Task: estimate the HISS+SOC result for the (101) surface plane of t-HfO2 (5.8 Å film).
Answer: E_vac − E_CBM 1.55 eV
Experiment gives HfO2 (phase not stated) an electron affinity of 2.7 eV.

Q: What does HSE give for Te at the Se position (TeSe) in a sheet of Ni2 S3 Se1 (1 in 6) (remark: doubtful)?
A: The E_vac − E_CBM is 4.90 eV.

Task: estimate the rVV10 result for a sheet of As2 S1 Te2 (R-3m) (2 layers).
Answer: E_vac − E_CBM 4.40 eV

Q: What does r²SCAN give for the (110) surface plane of Hg1 Sb2 (I41/amd) (8.2 Å film)?
A: The E_vac − E_CBM is 3.78 eV.

Task: estimate the r²SCAN result for the (010) surface plane of F1 K1 Se2 Zr1 (P21/m) (5.7 Å film).
Answer: E_vac − E_CBM 3.95 eV

Q: What does HSE give for the (010) surface of In5NP3As (Cm) (4.0 Å film)?
A: The E_vac − E_CBM is 3.45 eV.

Q: What does HSE give for the (11-20) surface plane of K1 O2 Y1 (P63/mmc) (8.6 Å film)?
A: The E_vac − E_CBM is 0.81 eV.

Task: estimate the HSE06@PBE result for the (100) surface plane of rutile GeO2 (P42/mnm) (11.1 Å film).
Answer: E_vac − E_CBM 5.82 eV

Q: What does HSE give for the (10-10) surface plane of Si1 Sn1 (P-3m1) (14.7 Å film, hydrogen-capped)?
A: The E_vac − E_CBM is 3.52 eV.

Q: What does HSE12 give for the (100) surface of tetragonal BaO2 (I4/mmm) (9.4 Å film)?
A: The E_vac − E_CBM is 1.25 eV.

Q: What does HISS+SOC give for the (010) surface of RbC (Pnma) (11.7 Å film)?
A: The E_vac − E_CBM is 0.61 eV.

Q: What does r²SCAN give for a neutral Sn vacancy in a sheet of SnPtS2Se2 (36-atom cell) (remark: doubtful)?
A: The E_vac − E_CBM is 4.90 eV.